Computed values

When IrLaNaSr2 [P4/mmm, no. 123] (fixed Sr2CaLaIr cell) is calculated with r²SCAN, the phonon-limited in-plane resistivity ρ_ab at 300 K is 32.09 micro-ohm cm, the c-axis ρ_e-ph at 300 K is 34.13 micro-ohm cm, the EPC constant λ is 0.214 and the electron mean free path at 300 K is 9.149 nm.
We ran HSE06 on HfRb2Br4I2 [C2/m, no. 12] and found that its volume is 40 Å^3/atom.
We ran r²SCAN on Ni5V [C2/m, no. 12] (+1% [001] uniaxial strain) and found that its lattice parameter a is 7.901 angstrom, its unit-cell parameter b is 3.432 angstrom, its c is 5.027 angstrom, its calculated density is 8.881 g/cm³, its average distance from each atom to its closest neighbor is 2.445 angstrom and its shortest center-to-vertex distance in the Ni coordination polyhedron is 2.445 angstrom.
We ran r²SCAN on PtAuScMg [P4mm, no. 99] (fixed MgScIrPt cell) and found that its average distance from each atom to its closest neighbor is 2.729 angstrom and its mean distance between the gold site and the 14 closest atoms is 2.954 angstrom.
We ran PBEsol on Al3Ga2PSb4 [R3m, no. 160] (strained +1.5% in shear between [0001] and [11-20]) (remark: without LO-TO splitting) and found that its ω_max(Γ) is 411 cm⁻¹.
When K5NaO2S [Cm] is calculated with PBEsol (remark: doubtful), the low-frequency dielectric constant is 10.
We ran PBEsol on Be2BaSb2 [I4/mmm, no. 139] and found that its density of electronic states g(E) within roughly 0.2 eV on either side of the Fermi level is 0.105 states/eV per atom.
We ran rVV10 on Ga2In2SSe3 [Pm, no. 6] (remark: without LO-TO splitting) and found that its ω_max(Γ) is 278 cm⁻¹.
We ran HSE06 on LaSc2Mg3 [P4/mmm] and found that its bulk modulus B_0 is 44 GPa.
We ran MACE-MPA-0 (machine-learned potential) on PdBaSiGe2 [I4mm, no. 107] ((100) plane strained biaxially by +1%) (remark: without LO-TO splitting) and found that its ω_max(Γ) is 249 cm⁻¹.
When In5P4As [I-4m2] is calculated with PET-OMAD-S (machine-learned potential) (remark: without LO-TO splitting), the ω_max(Γ) is 324 cm⁻¹.
We ran PBEsol on CoAuO2 [R-3m, no. 166] and found that its bulk modulus B_0 is 217 GPa.
When Al2GaScN4 [P3m1, no. 156] (+0.5% [0001] uniaxial strain) is calculated with LDA, the computed minimum vertical band gap is 3.004 eV.
We ran r²SCAN on Mn4FeGe3 [P4/mmm, no. 123] and found that its density of electronic states g(E) within roughly 0.2 eV on either side of the Fermi level is 0.498 states/eV per atom, its spin polarization near the Fermi level is -12.87 % and its maximum atom-resolved spin moment is 3.539 Bohr magnetons.
When ZrBaAs2O8 [P-3m1, no. 164] is calculated with PBEsol (remark: without LO-TO splitting), the ω_max(Γ) is 966 cm⁻¹.
We ran N12-SX on SnTiO4 [I4_1md, no. 109] and found that its computed energy band gap is 3.5 eV.